1. polar orthorhombic ZrO2(111) thin film (space group Pca2_1) with aluminum (111) top and bottom electrodes shorted together, 6 cation layers, mismatch taken up by straining the fcc Al, abrupt interfaces, no domain walls, P = 0 taken at cubic fluorite: RPBE on r²SCAN+rVV10 geometries (remark: not checked against measurements) out-of-plane electric field E_film (negative if opposed to the polarization P) 0.7 MV/cm